First-principles data

Within r2SCAN meta-GGA, the (100) surface of TaN in Fm-3m, no. 225 (15.4 Å slab, cut between atomic planes 2.20 Å apart, with Ta and N outermost on both sides, reconstructed in a cell of 4.40 × 4.40 Å, for the Ta atom 2.32 Å below the outermost atom) (remark: in r2SCAN the structure is unstable, or nearly so, even before it's strained; may depend on the slab's thickness; r2SCAN probably overstates the clean faces' magnetism) is found to have a partial charge from Bader analysis of 1.67 e and a closest Ta-N contact of 2.174 Å.
The (111) surface of NiAl in Pm-3m (16.5 Å slab, with a stepped cut in a cell of 4.05 × 7.01 Å, for the outermost Ni atom) was studied in r2SCAN meta-GGA, where its partial charge from Bader analysis equals -1.36 e and its closest Ni-Al contact equals 2.247 Å.